Simulation summary

## non-crystalline InGaZnO$_4$ formed by cooling at 270 kelvin per picosecond, O atom (bonded to 3 In; to 3 In and 1 Ga without the defect; 2.08 Å from the defect) at an O vacancy (charge +2; the missing O was bonded to 3 In and 1 Ga; nearest metals In at 2.2 Å, In at 2.3 Å, Ga at 2.3 Å, In at 2.7 Å and In at 3.4 Å)
r2SCAN results
remark: not checked against measurements; a learned potential made the glass; the structure isn't a minimum in HSE06; without the cell's charged background, about 0.2 eV higher per unit of positive charge; with the core hole its sign may differ
initial-state chemical shift of the O 1s binding energy from its mean in the defect-free film: 0.29 eV
ΔE$_B$(O 1s, initial state) with respect to the same site in the defect-free cell: 0.36 eV

## rock-salt yttrium monosulfide, single-crystalline, specularity parameter p = 0, average over crystal orientations
r2SCAN + spin-orbit coupling + a Boltzmann size-effect model results
remark: not checked against measurements; its bulk resistivity comes from a calculation that missed its lab check
ρ$_{film}$ (5 nm, 295 K): 33.4 μΩ-cm
ρ$_{film}$ (10 nm, 295 K): 28.3 μΩ-cm
ρ$_{film}$ (20 nm, 295 K): 25.9 μΩ-cm
ρ$_{film}$ (50 nm, 295 K): 24.5 μΩ-cm

## the reaction Si2H6* → SiH3SiH2* + H* on Si-terminated PtSi(011) (axes b < a < c)
harmonic transition-state theory on r2SCAN+rVV10//rev-vdW-DF2 results
remark: the same calculation in rev-vdW-DF2 missed its lab check on barriers
decadic logarithm of the forward rate coefficient in s⁻¹ at 200 °C: 10.5
decadic logarithm of the forward rate coefficient in s⁻¹ at 300 °C: 10.7
decadic logarithm of the forward rate coefficient in s⁻¹ at 400 °C: 10.9
log10 of the reverse reaction rate per site in s⁻¹ at unit coverages and 300 °C: -3.0
log10 of the reactive sticking coefficient at 300 °C: -1.2

## ScAl (Pm-3m), H$_\text{i}$ diffusion, tunneling neglected, 1 bar H$_2$, assuming a dilute solution and no compound formation
PBEsol + harmonic transition-state theory on rescaled r2SCAN geometries and vibrations results
remark: not checked against measurements
log₁₀ of the permeability Φ (atoms m⁻¹ s⁻¹) at 100 °C: 14.6
log₁₀ of the permeability Φ (atoms m⁻¹ s⁻¹) at 400 °C: 16.8
log₁₀ of the permeability Φ (atoms m⁻¹ s⁻¹) at 800 °C: 17.9

## elementary step HCO* + * → CH* + O* on CoSi$_2$(111) with Si termination
rev-vdW-DF2 results
remark: not checked against measurements
reaction energy E$_{rxn}$, non-interacting separate adsorbates: 0.34 eV

## free-standing α-Ga$_2$O$_3$(01-12) slab (corundum, R-3c) with 6 cation layers, Miller indices referred to a 5.0 × 5.0 × 13.4 Å cell, clean surface
one-shot HSE06 on r2SCAN+rVV10 orbitals and geometries results
remark: this method missed its lab check; the k-mesh can miss a band edge
bulk-referenced ionization potential (average of the two surfaces): 8.04 eV

## substitutional nitrogen impurity (N_O) in amorphous In-Ga-Zn-O of composition In:Ga:Zn = 4:1:1, O site, first coordination shell in the undefected structure: 3 In at 2.04, 2.09, 2.12 Å
r2SCAN results
remark: a learned potential made the glass; not checked against measurements, and a related check on crystals missed; a single hole may be bound too weakly; one site in one model
effective Hubbard correlation energy U of the defect: 0.44 eV

## F atom elimination from C$_2$F$_4$ upon gas-phase electron capture to leave the C$_2$F$_3$⁻ anion, parent molecule: tetrafluoroethylene
PBE0-D3(BJ)//ωB97X-D3(BJ) results
remark: not checked against measurements
E$_{th}$ (thermochemical, 0 K): 3.23 eV

## OH-terminated amorphous HfO$_2$ (6.7 OH nm⁻²), tetrakis(dimethylamido)hafnium adsorbed on a full inhibitor layer of bis(dimethylamino)dimethylsilane (bound by SiMe2(NMe2)2 + H* → SiC4H12N* + C2H7N; 1.7 per nm²), less one molecule per cell,, 1.19 nm² periodic slab model
HSE06-D3(BJ)//r2SCAN+rVV10 results
remark: not checked against measurements; one patch of a glass that a learned potential made
molecular adsorption energy (negative if bound): -1.71 eV

## wet-etch reaction in which H$_3$PO$_4$ in water breaks the Si-Si bond of silicon modeled as a SiH(SiH$_3$)$_2$-SiH$_3$ cluster, direct reaction in 1 M etchant without forming an adduct, 3 extra explicit solvent waters
ωB97M-V/SMD//B3LYP-D4 results
remark: this method missed its lab check
gas-phase electronic contribution to the activation free energy at 25 °C: 54.9 kJ/mol
ΔΔG‡_solv (continuum model, 25 °C): 33.5 kJ/mol
zero-point energy contribution to the Gibbs free energy of activation at 25 °C: -1.4 kJ/mol
thermal enthalpy part of the Gibbs energy barrier at 25 °C: -3.1 kJ/mol
ΔG‡ − ΔH‡ at 25 °C (entropic term, −TΔS‡): 62.4 kJ/mol

## the reactant complex of the gas-phase protolysis Al(CH3)2Cl + H2O2 → Al(CH3)2(OOH) + HCl, singlet
ωB97X-D3(BJ) results
Al–Cl separation for the bond that undergoes scission in the reaction: 2.18 Å
MBO of the Al–Cl bond that breaks in the reaction: 0.95
H–O separation for the bond that undergoes scission in the reaction: 0.99 Å
MBO of the H–O bond that breaks in the reaction: 0.91
Al–O distance (bond formed in the reaction): 2.02 Å
MBO of the Al–O bond that forms in the reaction: 0.49

## silicon, substitutional carbon adjacent to a chromium interstitial defect (C$_\text{Si}$–Cr$_\text{i}$), charge 0, spin 2, about Cs symmetry, nucleus: Si with 3 Si at 2.31 to 2.36 Å and 1 Cr at 2.39 Å, 2.39 Å from the atom with the most spin
DD-PBE0 on HSE06 geometries results
atomic spin population (Voronoi partitioning): -0.061 electrons

## (101) surface of α-cristobalite SiO$_2$ with a single-silanol density of 4.9 nm⁻², C atom (in C4H11O2Si; bonded to 2 H and 2 C) of the adsorbed product of the step O-Si(nPr)(OMe)2* + H2O → O-Si(nPr)(OH)(OMe)* + MeOH (earlier: Si(nPr)(OMe)3 binds at O-H and loses OMe as MeOH), 0.61 nm⁻² coverage
HSE06 ΔSCF on r2SCAN+rVV10 geometries results
remark: not checked against measurements; the product may have lower forms
core-level C 1s binding-energy shift (relative to C bonded to 2 H and 2 C in gaseous Si(nPr)(OMe)3): -0.18 eV

## gas-phase reaction Si(nBu)Cl3 → SiCl3 + nBu
a collision-limit estimate on CCSD(T)//PBE0-D3(BJ) results
remark: not checked against measurements
common logarithm of an upper bound on the high-pressure-limit rate constant in s⁻¹ at 200 °C: -22.0
common logarithm of an upper bound on the high-pressure-limit rate constant in s⁻¹ at 300 °C: -14.6
common logarithm of an upper bound on the high-pressure-limit rate constant in s⁻¹ at 400 °C: -9.4

## gas-phase reaction RuCp(dmpd) + H2 → RuCpH + Hdmpd, dmpd: 2,4-dimethylpentadienyl
ωB97M-V//PBE0-D3(BJ) results
remark: not checked against measurements; unsure, as CCSD(T) disagrees
ΔH_298K for the reaction: 267.9 kJ/mol
Gibbs free energy of reaction at 298 K and 1 bar: 236 kJ/mol
Gibbs free energy of reaction at 500 K and 1 bar: 216 kJ/mol
Gibbs free energy of reaction at 700 K and 1 bar: 197 kJ/mol

## surface reaction TaH(CH$_3$)$_3$Cl* + H* → Ta(CH$_3$)$_3$Cl* + H$_2$* on the Al-terminated Al$_3$Ta(110) surface
optB88-vdW//rev-vdW-DF2 results
remark: this method puts whole depositions too far uphill
reaction energy E$_{rxn}$, non-interacting separate adsorbates: 0.04 eV

## unimolecular decomposition of the free CHClI cation to Cl + CHI⁺
ωB97M-V//ωB97X-D3(BJ) results
remark: not checked against measurements
fragmentation energy at 0 K: 4.38 eV

## initially bare Al(110), after adsorbing 26.7 F per nm², 0.90 nm² cell
r2SCAN+rVV10 results
remark: a rebuilt layer, which a real surface needn't reach
mean q$_{Bader}$(Al) before modification, lifted surface Al bonded to 6 added F atoms: -0.07 e
mean length before the modification step of the back bonds to aluminum that remain intact, at a lifted surface aluminum atom bonded to 6 of the added fluorine atoms: 2.820 Å
average length of the intact Al–Al back bonds after surface modification, for a lifted surface Al bonded to 6 added F: 2.820 Å

## (111)-oriented bixbyite In$_2$O$_3$ hydroxylated to 3.4 bridging OH per nm² and then covered with 4.5 adsorbed HF per nm², in-plane supercell area: 1.78 nm2
r2SCAN+rVV10 results
remark: a rebuilt layer, which a real surface needn't reach
broken back-bond count per simulation cell: 5

## the reaction Ni(CO)2* → Ni(CO)* + CO* on Ni/Si-terminated NiSi(010) (axes b < a < c)
r2SCAN+rVV10//rev-vdW-DF2 results
remark: the same calculation in rev-vdW-DF2 missed its lab check
E$_a$ from the adsorbed reactant: 0.01 eV

## B at the Σ11 STGB (boundary plane (113), tilt axis [1-10]) in fcc Rh, interstitial, 1.19 solute atoms/nm²
r2SCAN results
minimum B-Rh distance: 2.09 Å
Bader-analysis charge state of the boron solute (negative = electrons gained): 0.21 e
change in grain boundary normal expansion with respect to the clean boundary: 0.04 Å

## the reaction SiH2Cl2* → SiHCl2* + H* on Si-terminated TaSi2(10-12)
harmonic transition-state theory on rev-vdW-DF2 results
remark: this method missed its lab check on barriers
decadic logarithm of the forward rate coefficient in s⁻¹ at 200 °C: 13.0
decadic logarithm of the forward rate coefficient in s⁻¹ at 300 °C: 13.1
decadic logarithm of the forward rate coefficient in s⁻¹ at 400 °C: 13.1
log10 of the reverse reaction rate per site in s⁻¹ at unit coverages and 300 °C: 9.8
log10 of the reactive sticking coefficient at 300 °C: 0.0

## gas-phase oxygen transfer Ir(acac) + N2O → IrO(acac) + N2, acac: acetylacetonate
PBE0-D3(BJ)//ωB97X-D3(BJ) results
remark: the same calculation in ωB97M-V missed its lab check on activation energies; strong spin-orbit coupling is left out
enthalpy barrier at 298 K with respect to the free reactants on the triplet potential energy surface: -11.1 kJ/mol

## bare Ir(111), reaction NMe2* + H* → HNMe2 (ligand's removal by adsorbed hydrogen; following HNMe2 → NMe2* + H*), 1.02 nm² cell
rev-vdW-DF2//r2SCAN+rVV10 results
remark: not checked against measurements
activation energy: 0.59 eV
E$_a$,rev (from adsorbed products): 1.10 eV
overall energy barrier including desorption (largest rise from any state to a later one): 1.46 eV